At the PBEsol level, Ca2Pt2Cd in C2/m shows a calculated band gap of 0.0 eV.